{"formula": "Co1 Ga1 Ru1 Y2", "sg": "No. 44", "xc": "r2SCAN with spin–orbit coupling", "MAE density [MJ/m³]": 0.12, "MAE [meV per magnetic atom]": 0.074}
{"formula": "scandium(10-10)/1L titanium trisulfide contact", "xc": "r2SCAN+rVV10", "remark": "the sheet didn't stay whole", "interface distance d [Å]": 1.485}
{"formula": "Cs1 O6 Os1 U1", "sg": "No. 74", "xc": "r2SCAN shifted to the HSE06 gap", "α_dir(589 nm) [per μm]": 12}
{"formula": "Bi3SbTe6", "sg": "R-3m", "case": "Se on Te's site, site 3a at 0 0 0, in the growth that favours it most", "xc": "r2SCAN+rVV10 with HSE06 band edges", "formation energy at the VBM for charge state 0 [eV]": 0.11}